Computed values

r2SCAN gives aurivilliusite (Hg2OI) a ρ_calc of 8.65 g/cc, a decomposition energy (negative if stable) of -1 meV atom⁻¹ and a cohesive energy Ec of 1.62 eV per atom.
r²SCAN+rVV10 predicts that Tl2PbHfSe4 (C2/c) has a ρ_calc of 8.24 g/cc, a decomposition energy (negative if stable) of -11 meV atom⁻¹ and a cohesive energy Ec of 4.11 eV per atom.
r2SCAN gives Sc2CuGa3 (Pmm2) a ρ_calc of 5.90 g/cc, a decomposition energy (negative if stable) of 31 meV atom⁻¹, a cohesive energy Ec of 4.01 eV per atom and a total density of states (TDOS) at EF of 0.58 per eV per atom.
r²SCAN+rVV10 predicts that FeIn31Sn16Se16 (P2) has a ρ_calc of 5.47 g/cc and a cohesive energy Ec of 3.16 eV per atom.
r2SCAN predicts that FeCoSn4 (I422) has a ρ_calc of 8.57 g/cc, a decomposition energy (negative if stable) of 216 meV atom⁻¹, a cohesive energy Ec of 3.56 eV per atom and a total density of states (TDOS) at EF of 0.43 per eV per atom.
r²SCAN+U predicts that SrCoGe2O6 (C2/c) has a ρ_calc of 5.11 g/cc and a decomposition energy (negative if stable) of -5 meV atom⁻¹.
r²SCANh predicts that Y7Cu16CoO32 (C2) has a ρ_calc of 6.19 g/cc and a decomposition energy (negative if stable) of 33 meV atom⁻¹.
r2SCAN gives Ba3(BO3)As (P63/mmc) a ρ_calc of 4.91 g/cc, a decomposition energy (negative if stable) of -42 meV atom⁻¹ and a cohesive energy Ec of 5.50 eV per atom.
HSE06 gives Li4TaNb3O12 (R3) a ρ_calc of 5.36 g/cc and a decomposition energy (negative if stable) of 2 meV atom⁻¹.
r²SCAN+rVV10 predicts that BaBi2F8 (C2/m) has a ρ_calc of 7.16 g/cc, a decomposition energy (negative if stable) of 8 meV atom⁻¹ and a cohesive energy Ec of 4.43 eV per atom.
r2SCAN gives Y2Zn3Ge (Pmc21) a ρ_calc of 6.23 g/cc, a decomposition energy (negative if stable) of 11 meV atom⁻¹, a cohesive energy Ec of 3.37 eV per atom and a total density of states (TDOS) at EF of 0.17 per eV per atom.
r2SCAN gives Fe2P-type Pt2Ge (spin-restricted) a ρ_calc of 16.55 g/cc, a cohesive energy Ec of 5.44 eV per atom and a total density of states (TDOS) at EF of 0.19 per eV per atom.